Computed values

Formula & Symmetry & Functional & Result \\
\hline
Ca2Pt3Al4Ge & P-4m2 & r2SCAN & states at Fermi level with spin-orbit coupling 0.40 per eV per atom \\
LaTaGe3 & P63/mmc & r2SCAN & states at Fermi level with spin-orbit coupling 0.46 per eV per atom \\
tetragonal Rh$_{2}$InSn & P4/mmm & r2SCAN & states at Fermi level with spin-orbit coupling 0.45 per eV per atom \\
PdAuS2 & R-3m & r2SCAN & states at Fermi level with spin-orbit coupling 0.57 per eV per atom \\
trigonal Mg$_{7}$Au$_{2}$ & P$\bar{3}$m1 & r2SCAN & states at Fermi level with spin-orbit coupling 0.29 per eV per atom \\
Pt4AuZn5 & P4/mmm & r2SCAN & states at Fermi level with spin-orbit coupling 0.23 per eV per atom \\
hexagonal CaPt$_{2}$Zn$_{3}$ & P6/mmm & r2SCAN & states at Fermi level with spin-orbit coupling 0.34 per eV per atom; cohesive energy with spin-orbit coupling 3.48 eV/atom \\
hexagonal La$_{6}$IrSb$_{2}$ & P$\bar{6}$2m & r2SCAN+rVV10 & states at Fermi level with spin-orbit coupling 0.81 per eV per atom \\
hexagonal Hf$_{3}$Zr$_{3}$RhSb$_{2}$ & P$\bar{6}$2m & r2SCAN & states at Fermi level with spin-orbit coupling 0.62 per eV per atom \\
monoclinic TaNbSi$_{4}$ & C2/m & r2SCAN & states at Fermi level with spin-orbit coupling 0.27 per eV per atom; cohesive energy with spin-orbit coupling 5.81 eV/atom \\
TiW4Si10 & I4/mmm & r2SCAN & states at Fermi level with spin-orbit coupling 0.17 per eV per atom; cohesive energy with spin-orbit coupling 5.75 eV/atom \\
monoclinic La$_{6}$Co$_{2}$Sn & C2/m & r2SCAN & states at Fermi level with spin-orbit coupling 0.74 per eV per atom \\
trigonal Li$_{3}$AmSb$_{2}$ & P$\bar{3}$m1 & r2SCAN & states at Fermi level with spin-orbit coupling 0.55 per eV per atom \\
Zr2Co2Ir & Immm & r2SCAN & states at Fermi level with spin-orbit coupling 0.79 per eV per atom; cohesive energy with spin-orbit coupling 5.76 eV/atom \\
NaSrAg2Te4 & I4mm & r2SCAN+rVV10 & states at Fermi level with spin-orbit coupling 0.16 per eV per atom \\
orthorhombic NbMoRhIr & Pmmm & r2SCAN & states at Fermi level with spin-orbit coupling 0.74 per eV per atom \\
tetragonal LiAcPt$_{2}$In & I$\bar{4}$m2 & r2SCAN & states at Fermi level with spin-orbit coupling 0.36 per eV per atom \\
tetragonal In$_{3}$Ga$_{12}$Sn & P4/mmm & r2SCAN & states at Fermi level with spin-orbit coupling 0.40 per eV per atom \\
Hf4AlGeC2 & P-6m2 & r2SCAN & states at Fermi level with spin-orbit coupling 0.35 per eV per atom \\
triclinic Cs$_{2}$IBr$_{8}$ & P$\bar{1}$ & r2SCAN+rVV10 & states at Fermi level with spin-orbit coupling 0.12 per eV per atom \\
Ca6Ag3Sn5 & Cm & r2SCAN & states at Fermi level with spin-orbit coupling 0.39 per eV per atom \\
FeV2Te4 & C2/m & r2SCAN & states at Fermi level with spin-orbit coupling 0.30 per eV per atom \\
rhombohedral La$_{2}$BiSb & R$\bar{3}$m & r2SCAN+rVV10 & states at Fermi level with spin-orbit coupling 0.14 per eV per atom \\
rhombohedral WPd$_{2}$Au & R$\bar{3}$m & r2SCAN & states at Fermi level with spin-orbit coupling 0.86 per eV per atom \\
tetragonal La$_{2}$PtCu$_{3}$Sn$_{4}$ & P$\bar{4}$m2 & r2SCAN & states at Fermi level with spin-orbit coupling 0.41 per eV per atom \\
monoclinic Ba$_{6}$AgAu$_{3}$ & P2$_{1}$/m & r2SCAN & states at Fermi level with spin-orbit coupling 0.61 per eV per atom \\
cubic Ta$_{3}$Nb & Fm$\bar{3}$m & r2SCAN & states at Fermi level with spin-orbit coupling 1.31 per eV per atom; cohesive energy with spin-orbit coupling 7.22 eV/atom \\
tetragonal Zr$_{12}$InSn$_{3}$ & P4/mmm & r2SCAN & states at Fermi level with spin-orbit coupling 0.80 per eV per atom \\
hexagonal Ta$_{2}$ZnAl$_{3}$ & P6$_{3}$/mmc & r2SCAN & states at Fermi level with spin-orbit coupling 0.32 per eV per atom; cohesive energy with spin-orbit coupling 4.86 eV/atom \\
tetragonal NiPt$_{2}$ & I4/mmm & r2SCAN & states at Fermi level with spin-orbit coupling 0.80 per eV per atom; cohesive energy with spin-orbit coupling 5.06 eV/atom \\
Ni2SbTe & P-3m1 & r2SCAN+rVV10 & states at Fermi level with spin-orbit coupling 0.59 per eV per atom \\
tetragonal Ir$_{2}$NbGa & P4/mmm & r2SCAN & states at Fermi level with spin-orbit coupling 0.40 per eV per atom \\